First-principles data

Cu on Ga in CHA-type silica with 2 Ge; PBE-D4; Eb(CO) 149 kJ/mol; Eb(N2) 70.3 kJ/mol; Eb(CO2) 41.0 kJ/mol; maximum diameter of a sphere that can diffuse through 3.0 Å